Task: estimate the DFT (r2SCAN) result for a Zn atom (bonded to 4 O and 1 H; to 4 O without the defect; 1.81 Å from the defect) at interstitial H (charge -1; as H on metal; nearest metals Zn at 1.7 Å, Zn at 1.8 Å, In at 3.1 Å, In at 3.4 Å and Zn at 3.7 Å) in InGaZnO4 in a low-density amorphous state at 5.24 g/cm³ (remark: not checked against measurements; a learned potential made the glass; the structure isn't a minimum in HSE06; usually not the lowest form at this charge; includes a lasting rearrangement of the glass; without the cell's charged background, about 0.2 eV higher per unit of positive charge; with the core hole its sign may differ).
Answer: initial-state Zn 1s binding energy relative to the average for zinc in the defect-free film 0.40 eV and initial-state Zn 1s core-level binding energy shift relative to the same atom in the defect-free structure -0.25 eV